First-principles data

r2SCAN+SOC run on orthorhombic Ir₂NbW in Pmmm finished: D(E) averaged from about 0.4 eV below to about 0.4 eV above EF = 0.682 states/eV per atom